First-principles data

1. Y2Rh3Si (space group P63/mmc, No. 194): HSE06 average DOS within approximately ±0.4 eV of the Fermi level 0.393 states/eV per atom